First-principles data

interstitial H near the SiO2/GaN interfaces on both polar faces, in GaN, 4.8 Å from interface 2 on its N face (000-1) facing SiO2, relaxed with 1 N bond(s) at charge +1 and 3 Ga bond(s) at charge -1 by HSE06 hybrid DFT (remark: one site in one model; this method missed its lab check) -> +1/-1 trap level above the GaN valence band edge 2.83 eV, CTL (+1/-1) depth below the GaN CBM 0.38 eV, ε(+1/-1) − E_VBM, a-SiO2 3.90 eV, (+1/-1) charge transition level below the CBM of amorphous SiO2 3.57 eV